First-principles data

ZrCu4Ag (space group F-43m) / DFT-r2SCAN / unscreened plasma energy of free electrons: 4.06 eV / lowest plasmon: 10.12 eV / plasmonic quality −ε1/ε2 at 633 nm: 0.13 / sunlight absorbed by an opaque piece: 39 % / daylight through a 10 nm film: 24 % / mean interband ε2 from 800 to 2500 nm: 44
hexagonal Pt$_2$Ni$_3$La (space group P6/mmm, no. 191) / DFT-r2SCAN / unscreened plasma energy of free electrons: 4.30 eV / least unscreened plasma energy over polarisations: 3.68 eV / plasmonic quality −ε1/ε2 at 633 nm: 0.27 / sunlight absorbed by an opaque piece: 37 % / daylight through a 10 nm film: 21 % / width of hyperbolic range: 0.00 eV